We ran PBEsol ΔSCF on r2SCAN+rVV10 geometries on a Zn atom (bonded to 2 C, and to O and Zn of the surface) of intact adsorbed ZnEt2 on clean amorphous InGaZnO4 surface (surface coverage 0.86 nm⁻²) (remark: its lab check passed, but had no case like this; one small patch, and a learned potential made the glass; at best metastable, as a reacted form is lower) and found that its ΔE_B(Zn 2p3/2) relative to the substrate line is 0.82 eV.